Within r²SCAN, hexagonal GaN (P63mc) in which Be substitutes for 2.08% of the Ga (dopant concentration 9.2×10²⁰ cm⁻³) (periodic array of neutral dopants, at the undoped r2SCAN lattice, no spin-orbit coupling) (remark: not checked against measurements) is found to have a free-hole density normalized to the dopant density (p/N_dop) of 1.
An O atom (bonded to 1 In, 1 Ga and 2 Zn; 3.23 Å from the defect) at an O vacancy (charge +2; the missing O was bonded to 1 In and 2 Ga; nearest metals Ga at 2.4 Å, Zn at 2.7 Å, Ga at 2.7 Å, In at 2.8 Å and Zn at 2.8 Å) in amorphous phase of InGaZnO4 (3 K/ps quench) was studied in r²SCAN (remark: not checked against measurements; a learned potential made the glass; without the cell's charged background, about 0.2 eV higher per unit of positive charge; with the core hole its sign may differ), where its initial-state O 1s binding energy relative to the average for oxygen in the defect-free film equals 0.50 eV and its change in the atom's initial-state O 1s binding energy on introducing the defect equals 0.04 eV.
Within LAK on r2SCAN geometries, an O atom (bonded to 2 In and 1 Zn; 2.49 Å from the defect) at an O vacancy (charge +2; the missing O was bonded to 3 In; nearest metals In at 2.3 Å, In at 2.5 Å, In at 3.0 Å, In at 3.2 Å and In at 3.3 Å) in amorphous In-Ga-Zn-O (In:Ga:Zn = 5:1:6) (remark: such values missed their lab check; a learned potential made the glass; includes a lasting rearrangement of the glass) is found to have a ¹⁷O quadrupolar coupling constant C_Q of 4.73 MHz.
The band of the Si-H stretch of SiH bonded to three Si (one mode per cell) at the reacting site after the step Si-H* + HfCp(NMe2)3 → Si-Hf(C5H5)(NMe2)2* + HNMe2 on H-saturated Si(100)-2×1 (two H per dimer, one on each Si) (1.2 nm² cell) was studied in r2SCAN+rVV10 (remark: the product may have lower forms), where its mean bond distance of the stretching bonds equals 1.496 Å and its k∥ (Cartesian, interatomic, along the bond) equals 15.7 eV/Å².
the bond-breaking step that turns adsorbed CHNH2 into adsorbed CNH2 plus hydrogen adatom on Al/Ni-terminated NiAl(110) was studied in RPBE//rev-vdW-DF2 (remark: not checked against measurements), where its reaction energy with each species adsorbed separately equals 0.06 eV.
Within HSE06 on r2SCAN+rVV10 geometries, tetragonal HfO2:Ti (P42/nmc, Ti at 6.25% of cations) (clamped to the polar phase's (001) plane at -3% biaxial strain, in its own lowest orientation, one quasi-random Hf30Ti2O64 cell) (remark: not checked against measurements; the tetragonal cell is distorted, and is tetragonal only on average) is found to have an offset of the highest occupied level from that of the polar Pca2_1 film, aligned at the anions of -0.19 eV and a lowest unoccupied level relative to that of the polar Pca21 film, aligned at the anions of 0.32 eV.
a 6-atom Ir cluster on TiN(111) terminated by a complete NH layer at the positions of the next N layer (lowest form found, unreacted with the surface) was studied in r2SCAN+rVV10 (remark: this method missed its lab check; a larger cell may hold a lower, longer shape; an idealized termination), where its formation energy per atom with respect to bulk metal equals 2.95 eV and its binding energy per atom relative to free atoms (positive = bound) equals 4.63 eV.
Within r²SCAN, an O atom (bonded to 2 In, 1 Ga and 1 Zn; 2.71 Å from the defect) at an O vacancy holding one H (charge +1; as H on metal; the missing O was bonded to 2 Ga and 1 Zn; nearest metals Ga at 1.8 Å, Zn at 2.1 Å, Ga at 2.3 Å, Zn at 2.9 Å and In at 3.2 Å) in amorphous In-Ga-Zn-O (In:Ga:Zn = 2:1:2) (remark: not checked against measurements; a learned potential made the glass; without the cell's charged background, about 0.2 eV higher per unit of positive charge; with the core hole its sign may differ) is found to have an initial-state O 1s binding energy relative to the average for oxygen in the defect-free film of 0.22 eV and a change in the atom's initial-state O 1s binding energy on introducing the defect of -0.03 eV.
the perovskite compound BaSnO3 ((111) film at -2% biaxial strain, space group R-3m) was studied in DD-PBE0 on r2SCAN+rVV10 geometries (remark: not checked against measurements), where its calculated energy band gap equals 3.29 eV.
Within r2SCAN+rVV10, a surface O atom (bonded to 2 Al; 4.9 Å below the adsorbate-free surface's top heavy atom) beside reacted W(NtBu)2(NMe2)2 (turned into C12H31N4W (with H from the slab, on O)) on am-Al2O3 with a surface OH concentration of 7.2 per nm² (coverage 0.45 per nm²) (remark: one small patch, and a learned potential made the glass; the surface is metastable, as it has a lower form; other products may be lower) is found to have a smallest bond length d(O–Al) of 1.70 Å and a length of the longest oxygen–aluminum bond of 1.72 Å.
Al at the Σ5 (310)[001] symmetric tilt grain boundary in fcc Ir (one solute atom per 0.94 nm²) was studied in r²SCAN (remark: not checked against measurements), where its FS segregation energy with the solute in its most stable site on either fracture surface, substitutional site in bulk Ir as zero (negative = bound) equals -0.89 eV.
wz-GaN with a cation-site Sc concentration of 33.3% (stress-free, one quasi-random Ga32Sc16N48 cell, lowest unconstrained path found for polarization reversal in 48 formula units) was studied in HSE06 on r2SCAN+rVV10 geometries, where its calculated energy band gap (at the transition state) equals 3.41 eV.
Within rev-vdW-DF2, CHCCHC adsorbed on Ni/Si-terminated NiSi(010) (axes b < a < c) (remark: the surface itself rearranges) is found to have a Bader net charge Q_ads of -2.51 e, an adsorbate-induced work function change, one adsorbate per 1.16 nm² of -0.32 eV and a highest unscaled harmonic adsorbate frequency ω_max of 3018 cm-1.
CH_S substitutional complex in monolayer 1T-HfS2 without substrate was studied in dielectric-dependent range-separated hybrid r2SCAN (remark: the defect holds the carrier little better than the perfect sheet does; such values missed their lab check), where its (+1/+2) defect level above the top of the valence band equals -0.16 eV, its (+1/+2) defect level below the bottom of the conduction band equals 3.22 eV and its CTL (+2/+1) w.r.t. vacuum equals -7.66 eV.
Within LAK on r2SCAN geometries, an O atom (neighbours Zn at 1.89 Å (which has 4 O), Zn at 1.91 Å (5 O), In at 2.10 Å (6 O); 3.59 Å from the defect) at an O vacancy holding one H (charge -1; as H on metal; the missing O was bonded to 3 In and 1 Zn; nearest metals In at 1.7 Å, In at 2.1 Å, In at 2.5 Å, In at 2.7 Å and Zn at 3.7 Å) in amorphous In-Ga-Zn-O (In:Ga:Zn = 3:1:2) (remark: such values missed their lab check; a learned potential made the glass; it may ionize in a larger cell; metals trap two of the electrons, and in HSE06 such forms are almost never as stable as charge +1) is found to have a ¹⁷O quadrupolar coupling constant C_Q of 3.29 MHz and an asymmetry parameter η of the electric field gradient tensor of 0.51.
Within scalar-relativistic CCSD(T), the fluorine–gold neutral-atom pair in isolation (lowest electronic state found, relative to the separate atoms) (remark: not checked against measurements) is found to have a V(r = 0.25 Å) of 6850.2 eV, a V(r = 0.3 Å) of 4399.8 eV, a V(r = 0.35 Å) of 2945.5 eV, a V(r = 0.4 Å) of 2053.1 eV, a V(r = 0.45 Å) of 1472.9 eV and a V(r = 0.5 Å) of 1073.3 eV.
Within HSE06 on r2SCAN+rVV10 geometries, a rutile-type TiO2–SiO2 superlattice with (110) interfaces (1 and 3 cation planes in turn, stress-free, space group Pmm2) (remark: not checked against measurements) is found to have a calculated energy band gap of 2.86 eV.
Within r2SCAN+rVV10, wz-ZnO with a cation-site Mg concentration of 16.7% ((0001) film at 0% biaxial strain, one quasi-random Zn40Mg8O48 cell, uniform polarization reversal through the layered hexagonal structure) (remark: this method missed its lab check; real films switch at far lower fields) is found to have a forward intrinsic coercive field (maximum-slope estimate from the switching path) of 25.9 MV/cm and an intrinsic Ec from the steepest slope of the path (backward) of 25.9 MV/cm.
the gas-phase ion-pair formation e⁻ + Mg(EtCp)2 → Mg(EtCp)⁺ + EtCp⁻ + e⁻ was studied in B2GP-PLYP-D3(BJ)//ωB97X-D3(BJ) (remark: not checked against measurements), where its 0 K thermochemical threshold energy equals 8.16 eV.
Within PBE0-D3(BJ)/SMD//B3LYP-D4, the aqueous cleavage of the Si-Ge bond of SiH2(OH)-Ge(SiH3)3 (a cluster model of SiGe) by water (3 further explicit waters, in pure water, associative path) (remark: this method missed its lab check; the change with temperature is unreliable; ωB97M-V's barriers for Ge and SiGe are far above those from measured etch rates) is found to have a per-bond log10 TST rate (rate in s⁻¹) in water alone at T = 80 °C of 3.5 and a per-bond log10 TST rate (rate in s⁻¹) in water alone at T = 160 °C of 3.9.
Within HSE06 (partly with r2SCAN force constants) + T-matrix and Boltzmann transport, Se substituting for N (Se_N) in wurtzite gallium nitride (charge +1, no free-carrier scattering, 1e20 defects/cm³, averaged over directions) (remark: the same calculation in r2SCAN missed its lab check on dopants that give free carriers; the defect's scattering is probably a little low) is found to have a decrease in the lattice contribution to the thermal conductivity at 300 K of 48 % and an additional thermal resistivity at 300 K of 3.9 m K/kW.
The etch step CF4(g) → CF3 (on 1 O) + F (on 2 In) (CF4 breaking its C-F bond) on bare bixbyite In2O3(111) (1.78 nm² cell) was studied in r2SCAN+rVV10, where its outward supercell dipole with surface-bound products minus that of the starting surface equals -0.27 e Å.
Within transition-state theory on ωB97M-V//r2SCAN+rVV10, the reaction C5H13O3Si* + H2O → C5H14O3Si + OH* at a full inhibitor layer of trimethoxy(propyl)silane (bound by Si(nPr)(OMe)3 + H* → SiC5H13O2* + CH4O; 1.6 per nm²) on amorphous Ta2O5 film surface with an areal OH density of 4.7/nm² (1.27 nm² cell, gas at 10 Pa) (remark: r2SCAN+rVV10 missed its lab check on layers' densities and losses; one patch of a glass that a learned potential made; the slab has a lower form) is found to have an Ea(from adsorbed state, 250 °C) in the Arrhenius rate law of 1.14 eV, a log10 of the first-order rate constant for reaction of the adsorbed species, in s⁻¹, at 250 °C of 0.9, a decadic logarithm of the reverse reaction rate constant, k in s⁻¹, at 250 °C of 5.4, an Arrhenius-form activation energy for release of the gaseous product from the surface at 250 °C of 1.42 eV, a lg(k_des/s⁻¹) for gaseous product desorption, T = 250 °C of 6.4 and a log10 of the reaction probability at 250 °C of -10.9.
the reaction Cu(Me-amd)* + H* → Cu* + HMe-amd* on Cu(111) (HMe-amd: N,N'-dimethylacetamidine, Me-amd: N,N'-dimethylacetamidinate) was studied in rev-vdW-DF2 (remark: this method puts whole depositions too far uphill), where its reaction energy with each species adsorbed separately equals 0.05 eV.
One impact of a neutral 14.3 eV Xe atom on bare Pt(111) (incident at 45° from the normal, on a line that passes 0.70 Å from Pt at the top and 1.57 Å from Pt at the top, slab at 0 K, depths below the host's highest atom, negative above it) was studied in r2SCAN molecular dynamics (remark: one trajectory, not a mean), where its distance from the impinging particle to its closest neighbor after 1.3 fs of simulation time equals 4.44 Å, its distance from the impinging particle to its closest neighbor after 16.5 fs of simulation time equals 3.89 Å, its distance from the impinging particle to its closest neighbor after 30.6 fs of simulation time equals 3.41 Å, its distance from the impinging particle to its closest neighbor after 44.8 fs of simulation time equals 3.01 Å, its distance from the impinging particle to its closest neighbor after 59 fs of simulation time equals 2.71 Å and its distance from the impinging particle to its closest neighbor after 73.8 fs of simulation time equals 2.45 Å.
[Sn(HO2)2(OH)2(H2O)2] in aqueous solution (octahedral, singlet, ligand bound by 2 O, protonated at O ×2; ligand, in any protonation state: peroxide) was studied in B3LYP-D4/C-PCM with no outer waters, where its highest harmonic vibrational frequency equals 3798 cm-1.
S interstitial migration in zinc blende Si0.5Ge0.5 (an ordered alloy, path: the lowest for long-range travel, charge 0) was studied in r²SCAN (remark: a rival form or path lies close; not checked against measurements), where its diffusion barrier at -1.5% volume change under isotropic (hydrostatic) strain equals 1.546 eV, its diffusion barrier at +1.5% volume change under isotropic (hydrostatic) strain equals 1.540 eV, its lowest migration barrier over all orientations under -2% biaxial strain in the (001) plane equals 1.152 eV, its lowest migration barrier over all orientations under +2% biaxial strain in the (001) plane equals 1.339 eV, its diffusion barrier for the most favourable orientation under uniaxial [110] loading, strain -1% equals 1.502 eV and its diffusion barrier for the most favourable orientation under uniaxial [110] loading, strain +1% equals 1.562 eV.
Within r²SCAN, a Pt interstitial defect (Pt_i) in 4H-silicon carbide (net spin 0 μB at charge 0 and 1 μB at charge -1) is found to have an offset ΔQ of the potential energy curve minima for charge states 0 and -1 of 2.81 amu^½ Å and a peak atomic displacement for the 0/-1 charge-state pair of 0.31 Å.
a 3-layer WSe2 slab with the stacking sequence AbA BcB CaC (sites lettered from the bottom, anions in capitals) was studied in optB86b-vdW (remark: not checked against measurements), where its interlayer distance between the facing atomic planes of layers 1 and 2 from the bottom equals 3.197 Å and its interlayer distance between the facing atomic planes of layers 2 and 3 from the bottom equals 3.197 Å.
Within ωB97M-V//ωB97X-D3(BJ), electron-impact dissociative attachment of SnS2 gas forming SnS and S⁻ (remark: not checked against measurements) is found to have a 0 K thermochemical threshold energy of 0.22 eV.
Within r2SCAN+rVV10//rev-vdW-DF2, Co(acac)2 adsorbed on Co/Si-terminated CoSi(100) (acac: acetylacetonate) (remark: the same calculation in rev-vdW-DF2 missed its lab check on binding energies; may be bound too weakly, as this method favours another spin; the slab's lower magnetic state isn't used) is found to have a harmonic free energy of adsorption at 10 Pa and 200 °C of -1.27 eV, a harmonic free energy of adsorption at 10 Pa and 300 °C of -0.95 eV and a harmonic free energy of adsorption at 10 Pa and 400 °C of -0.64 eV.
A surface Hf atom (bonded to 6 O, and to Cl of the adsorbate; 1.2 Å below the adsorbate-free surface's top heavy atom; one of 2 alike) beside reacted BCl3 (split into BCl2 (on Hf and O) and Cl (on Hf)) on bare monoclinic HfO2(001) (coverage 0.95 per nm²) was studied in r2SCAN ΔSCF on r2SCAN+rVV10 geometries (remark: its lab check passed, but had no case like this; the surface is metastable, as it has a lower form; its calibration, in a metal, may not carry over; other products may be lower; less sure for a transition metal in a compound), where its Hf 4f7/2 binding energy (referenced to the vacuum level of the adsorbate-free surface, calibrated to one measured line) equals 22.21 eV.